Computed values

r2SCAN+U run on Li4NiSi2O7 [P1] finished: electron DOS effective mass = 17 m₀, electron effective density of states (Nc) at 300 K = 1.7e+21 cm^-3, splitting between the lowest CB and the next like-spin CB = 0.38 eV, hole effective mass mp* = 15 m₀, mdh* = 16 m₀, effective density of states in the valence band at 300 K = 1.6e+21 cm^-3
DFT (r2SCAN) run on GeSi [C2/m] finished: electron DOS effective mass = 1.1 m₀, electron effective density of states (Nc) at 300 K = 2.8e+19 cm^-3, energy offset of the second conduction band from the first = 0.13 eV, hole effective mass mp* = 0.25 m₀, mdh* = 0.33 m₀, effective density of states in the valence band at 300 K = 4.8e+18 cm^-3
r2SCAN+rVV10 run on Ba4PSe2Cl [P2/m] finished: electron DOS effective mass = 0.54 m₀, electron effective density of states (Nc) at 300 K = 1e+19 cm^-3, energy offset of the second conduction band from the first = 0.00 eV, hole effective mass mp* = 0.76 m₀, mdh* = 1.0 m₀, effective density of states in the valence band at 300 K = 2.6e+19 cm^-3
DFT (r2SCAN) run on LiAl5S8 [F-43m] finished: electron DOS effective mass = 0.86 m₀, electron effective density of states (Nc) at 300 K = 2e+19 cm^-3, energy offset of the second conduction band from the first = 0.00 eV, hole effective mass mp* = 1.1 m₀, mdh* = 7.3 m₀, effective density of states in the valence band at 300 K = 5e+20 cm^-3
r2SCAN+rVV10 run on Cs2Sc2ZrTe6 [C2/m] finished: electron DOS effective mass = 1.6 m₀, electron effective density of states (Nc) at 300 K = 5.2e+19 cm^-3, energy offset of the second conduction band from the first = 0.17 eV, hole effective mass mp* = 0.36 m₀, mdh* = 0.99 m₀, effective density of states in the valence band at 300 K = 2.5e+19 cm^-3
r2SCAN+rVV10 run on Cs6HI3Cl2 [C2/m] finished: electron DOS effective mass = 1.5 m₀, electron effective density of states (Nc) at 300 K = 4.7e+19 cm^-3, energy offset of the second conduction band from the first = 0.17 eV, hole effective mass mp* = 22 m₀, mdh* = 13 m₀, effective density of states in the valence band at 300 K = 1.1e+21 cm^-3
r2SCAN+rVV10 run on Li2PbPdCl8 [P-1] finished: electron DOS effective mass = 1.4 m₀, electron effective density of states (Nc) at 300 K = 4.3e+19 cm^-3, energy offset of the second conduction band from the first = 0.63 eV, hole effective mass mp* = 3.2 m₀, mdh* = 5.1 m₀, effective density of states in the valence band at 300 K = 2.9e+20 cm^-3
DFT (r2SCAN) run on SmHoO2Se [P2_1/m] finished: electron DOS effective mass = 1.2 m₀, electron effective density of states (Nc) at 300 K = 3.2e+19 cm^-3, energy offset of the second conduction band from the first = 0.00 eV, hole effective mass mp* = 0.87 m₀, mdh* = 2.4 m₀, effective density of states in the valence band at 300 K = 9.6e+19 cm^-3